Calculations on the (Vac$_{Be}$–Vac$_{O}$) defect complex in wurtzite BeO (space group P6$_{3}$mc) (lowest-energy configuration for each charge state) with r2SCAN (remark: not checked against measurements) yield a lowest principal elastic dipole moment at charge -2 and E$_{F}$ = E$_{v}$ (positive sign: defect expands the lattice) of -4.5 eV, an elastic dipole tensor, middle principal component, q = -2, E$_{F}$ at VBM, positive if the defect expands the lattice of 6.9 eV and a highest principal component of the elastic dipole tensor, P$_{max}$ (charge state -2, Fermi level at the valence band maximum, positive for expansion of the host) of 6.9 eV. With r2SCAN, we obtain for the (F$_{O}$–Sn$_{Hf}$) defect complex in m-HfO$_{2}$ (lowest-energy configuration for each charge state) (remark: not checked against measurements) a lowest principal elastic dipole moment at charge -1 and E$_{F}$ = E$_{v}$ (positive sign: defect expands the lattice) of 12.9 eV, an elastic dipole tensor, middle principal component, q = -1, E$_{F}$ at VBM, positive if the defect expands the lattice of 17.4 eV and a highest principal component of the elastic dipole tensor, P$_{max}$ (charge state -1, Fermi level at the valence band maximum, positive for expansion of the host) of 22.9 eV. Calculations on the (H$_{i}$–H$_{i}$) defect complex in cubic GaSb (lowest-energy configuration for each charge state) with r2SCAN (remark: not checked against measurements) yield an algebraically smallest eigenvalue of P$_{ij}$, the elastic dipole tensor, in the 0 charge state (positive if the crystal expands) of 2.3 eV, a second-largest principal component of the elastic dipole tensor for charge state 0 (positive if the defect expands the lattice) of 2.4 eV and a maximum eigenvalue of the elastic dipole tensor P$_{ij}$ for q = 0 (positive = expansive) of 2.4 eV. With HSE06, we obtain for a vacancy of C next to interstitial H in 3C-SiC (space group F-43m) (in its lowest form at each charge) (remark: not checked against measurements) a lowest principal elastic dipole moment at charge +1 and E$_{F}$ = E$_{v}$ (positive sign: defect expands the lattice) of -7.9 eV, an elastic dipole tensor, middle principal component, q = +1, E$_{F}$ at VBM, positive if the defect expands the lattice of -1.1 eV and a highest principal component of the elastic dipole tensor, P$_{max}$ (charge state +1, Fermi level at the valence band maximum, positive for expansion of the host) of 12.6 eV. Calculations on an Ir$_{Ga}$ center in InGaZnO$_{4}$ (space group P2/m) (ordered cation sublattice, most stable configuration taken separately for each charge state) with r2SCAN (remark: the supercell may bias an open shell's anisotropy; not checked against measurements) yield an algebraically smallest eigenvalue of P$_{ij}$, the elastic dipole tensor, in the 0 charge state (positive if the crystal expands) of 4.1 eV, a second-largest principal component of the elastic dipole tensor for charge state 0 (positive if the defect expands the lattice) of 6.2 eV and a maximum eigenvalue of the elastic dipole tensor P$_{ij}$ for q = 0 (positive = expansive) of 10.2 eV. Calculations on the (Si$_{Ga}$–Vac$_{P}$) defect complex in zinc-blende GaP (lowest-energy configuration for each charge state) with HSE06 (remark: the pair may not be bound; not checked against measurements) yield a lowest principal elastic dipole moment at charge +2 and E$_{F}$ = E$_{v}$ (positive sign: defect expands the lattice) of 0.9 eV, an elastic dipole tensor, middle principal component, q = +2, E$_{F}$ at VBM, positive if the defect expands the lattice of 0.9 eV and a highest principal component of the elastic dipole tensor, P$_{max}$ (charge state +2, Fermi level at the valence band maximum, positive for expansion of the host) of 1.8 eV. Calculations on the (Cl$_{O}$–Vac$_{O}$) defect complex in MgO (space group Fm$\bar{3}$m) (ground-state configuration along the migration path) with r2SCAN (remark: a rival form or path lies close; not checked against measurements) yield a lowest principal elastic dipole moment at charge +3 and E$_{F}$ = E$_{v}$ (positive sign: defect expands the lattice) of 23.1 eV, an elastic dipole tensor, middle principal component, q = +3, E$_{F}$ at VBM, positive if the defect expands the lattice of 23.7 eV and a highest principal component of the elastic dipole tensor, P$_{max}$ (charge state +3, Fermi level at the valence band maximum, positive for expansion of the host) of 26.9 eV. With HSE06, we obtain for a Mn$_{Ga}$ center in zinc-blende GaAs (space group F$\bar{4}$3m) (lowest-energy configuration for each charge state) an algebraically smallest eigenvalue of P$_{ij}$, the elastic dipole tensor, in the 0 charge state (positive if the crystal expands) of -2.5 eV, a second-largest principal component of the elastic dipole tensor for charge state 0 (positive if the defect expands the lattice) of 4.1 eV and a maximum eigenvalue of the elastic dipole tensor P$_{ij}$ for q = 0 (positive = expansive) of 4.1 eV. With HSE06, we obtain for the (C$_{O}$–Vac$_{O}$) defect complex in cubic In$_{2}$O$_{3}$ (ground-state configuration along the migration path) (remark: depends on the cell's size; a rival form or path lies close; not checked against measurements) an algebraically smallest eigenvalue of P$_{ij}$, the elastic dipole tensor, in the 0 charge state (positive if the crystal expands) of 6.2 eV, a second-largest principal component of the elastic dipole tensor for charge state 0 (positive if the defect expands the lattice) of 10.3 eV and a maximum eigenvalue of the elastic dipole tensor P$_{ij}$ for q = 0 (positive = expansive) of 12.1 eV. With PBEsol, we obtain for a Mg$_{i}$ center in α-GaN (ground-state configuration along the migration path) (remark: a rival form or path lies close; not checked against measurements) a lowest principal elastic dipole moment at charge +2 and E$_{F}$ = E$_{v}$ (positive sign: defect expands the lattice) of 7.4 eV, an elastic dipole tensor, middle principal component, q = +2, E$_{F}$ at VBM, positive if the defect expands the lattice of 17.2 eV and a highest principal component of the elastic dipole tensor, P$_{max}$ (charge state +2, Fermi level at the valence band maximum, positive for expansion of the host) of 17.2 eV. With HSE06, we obtain for the (B$_{Al}$–Vac$_{Al}$) defect complex in wurtzite AlN (ground-state configuration along the migration path) (remark: a rival form or path lies close; not checked against measurements) a lowest principal elastic dipole moment at charge -3 and E$_{F}$ = E$_{v}$ (positive sign: defect expands the lattice) of -26.8 eV, an elastic dipole tensor, middle principal component, q = -3, E$_{F}$ at VBM, positive if the defect expands the lattice of 6.9 eV and a highest principal component of the elastic dipole tensor, P$_{max}$ (charge state -3, Fermi level at the valence band maximum, positive for expansion of the host) of 13.2 eV. With r2SCAN, we obtain for the (C$_{Al}$–C$_{Al}$) defect complex in corundum (Al$_{2}$O$_{3}$) (lowest-energy configuration for each charge state) (remark: not checked against measurements) a lowest principal elastic dipole moment at charge +2 and E$_{F}$ = E$_{v}$ (positive sign: defect expands the lattice) of -12.6 eV, an elastic dipole tensor, middle principal component, q = +2, E$_{F}$ at VBM, positive if the defect expands the lattice of -5.6 eV and a highest principal component of the elastic dipole tensor, P$_{max}$ (charge state +2, Fermi level at the valence band maximum, positive for expansion of the host) of 28.7 eV. With r2SCAN, we obtain for a Cd$_{Si}$ center in α-quartz SiO$_{2}$ (space group P3$_{2}$21) (lowest-energy configuration for each charge state) (remark: not checked against measurements) a lowest principal elastic dipole moment at charge -2 and E$_{F}$ = E$_{v}$ (positive sign: defect expands the lattice) of 1.0 eV, an elastic dipole tensor, middle principal component, q = -2, E$_{F}$ at VBM, positive if the defect expands the lattice of 3.2 eV and a highest principal component of the elastic dipole tensor, P$_{max}$ (charge state -2, Fermi level at the valence band maximum, positive for expansion of the host) of 11.2 eV. With DD-r2SCAN, we obtain for a B$_{i}$ center in diamond cubic Si (lowest-energy configuration for each charge state) a lowest principal elastic dipole moment at charge +1 and E$_{F}$ = E$_{v}$ (positive sign: defect expands the lattice) of -3.9 eV, an elastic dipole tensor, middle principal component, q = +1, E$_{F}$ at VBM, positive if the defect expands the lattice of -1.2 eV and a highest principal component of the elastic dipole tensor, P$_{max}$ (charge state +1, Fermi level at the valence band maximum, positive for expansion of the host) of -1.2 eV. Calculations on the (Ge$_{Cu}$–Vac$_{Cu}$) defect complex in fcc Cu (ground-state configuration along the migration path) with RPBE (remark: a rival form or path lies close; the same calculation in PBEsol missed its lab check) yield a lowest eigenvalue of the elastic dipole tensor (positive for lattice expansion) of -0.8 eV, a middle principal value of the elastic dipole tensor P$_{ij}$ (positive = expands the crystal) of -0.7 eV and a maximum eigenvalue of the elastic dipole tensor P$_{ij}$ (positive = expansive) of -0.6 eV. Calculations on a Ru$_{i}$ center in rutile GeO$_{2}$ (ground-state configuration along the migration path) with r2SCAN (remark: a rival form or path lies close; not checked against measurements) yield a lowest principal elastic dipole moment at charge +2 and E$_{F}$ = E$_{v}$ (positive sign: defect expands the lattice) of 19.7 eV, an elastic dipole tensor, middle principal component, q = +2, E$_{F}$ at VBM, positive if the defect expands the lattice of 20.4 eV and a highest principal component of the elastic dipole tensor, P$_{max}$ (charge state +2, Fermi level at the valence band maximum, positive for expansion of the host) of 44.5 eV.